First-principles data

We ran r2SCAN+rVV10 on Ba3O8 (P-1) and found that its formation energy is -1.74 eV/atom.
We ran HSE06 on MgCuAgSiS4 (I-4) and found that its formation energy is -0.82 eV/atom.
When NbHf2C3 (P63mc) is calculated with r²SCAN, the formation energy is -0.88 eV/atom.
We ran HSE06 on Hg36O38 (P1) and found that its formation energy is -0.25 eV/atom.
When Al2Si2O7 (P-1) is calculated with r²SCAN, the formation energy is -3.12 eV/atom. Experiment gives Al2Si2O7 (metakaolinite) a formation enthalpy of -792.7 kcal/mol (298 K).
We ran r2SCAN+rVV10 on AgBa2O3 (C2/m) and found that its formation energy is -2.07 eV/atom.
When Ta4GaInTe4 (Pbam) is calculated with r²SCAN, the formation energy is -0.38 eV/atom.
We ran r²SCAN on CuSb (P-3m1) (no spin) and found that its formation energy is 0.24 eV/atom.
We ran r²SCAN on GdLa17O24Cl6 (P1) and found that its formation energy is -3.57 eV/atom.
When SiC (I-43d) is calculated with r²SCAN, the formation energy is 0.25 eV/atom. Experimentally, SiC (phase not stated) has a formation enthalpy of -65.3 kJ/mol (298 K).
When Zn6Pd6Rh2Te (P4mm) is calculated with r²SCAN, the formation energy is -0.49 eV/atom.
When rock-salt MgSe is calculated with LDA, the formation energy is -1.29 eV/atom. As measured, it has a formation enthalpy of -272.3 kJ/mol (rocksalt, 298 K).
We ran r2SCAN+D4 on Lu8Hf3Se18 (Cm) and found that its formation energy is -1.90 eV/atom.
We ran r²SCAN on ZnZrAsN (Pmmn) and found that its formation energy is -1.05 eV/atom.
We ran HSE06 on W3Sr4O13 (P-1) and found that its formation energy is -2.67 eV/atom.
We ran r²SCAN on Pd15Te4 (I-43d) and found that its formation energy is -0.19 eV/atom.
When Bi2TaTi5 (P4/mmm) is calculated with r²SCAN, the formation energy is -0.12 eV/atom.
When Ag2CuPSe4 (I-4) is calculated with HSE06+D3, the formation energy is -0.16 eV/atom.
We ran r²SCAN on SiO2 (Cmc21) and found that its formation energy is -3.01 eV/atom. When SiO2 (α quartz, P3121) is measured, the formation enthalpy is -911 kJ/mol (298.15 K).
We ran r2SCAN+rVV10 on Ag2ZnSiSe4 (I-4) and found that its formation energy is -0.45 eV/atom.
When Mo6Mg3EuO16 (Pm) is calculated with r2SCAN+U, the formation energy is -2.28 eV/atom.
When Li4Co2Al5 (Cmcm) is calculated with r²SCAN, the formation energy is -0.26 eV/atom.
We ran vdW-DF-cx on Bi26ThTe11Se8S3 (R3) and found that its formation energy is -0.28 eV/atom.
When Ti2W3N5 (Amm2) is calculated with r²SCAN, the formation energy is -1.02 eV/atom.
When CdPd3B (Pm-3m) is calculated with r²SCAN, the formation energy is -0.32 eV/atom.
When TmLuCl6 (C2) is calculated with r²SCAN, the formation energy is -2.60 eV/atom.
When Al2NbMg (P4/mmm) is calculated with PBEsol, the formation energy is -0.15 eV/atom.
When HfCo2Ge (Fm-3m) is calculated with r²SCAN, the formation energy is -0.43 eV/atom.
When TiCu4Te4 (I-42m) is calculated with r2SCANh, the formation energy is -0.41 eV/atom.
When Al2Zn3Ca (Cmmm) is calculated with r²SCAN, the formation energy is -0.25 eV/atom.
We ran HSE06+D3 on InCdHgLiS4 (P2/m) and found that its formation energy is -0.72 eV/atom.
We ran r²SCAN on ZnCa3O4 (I-43m) and found that its formation energy is -2.75 eV/atom.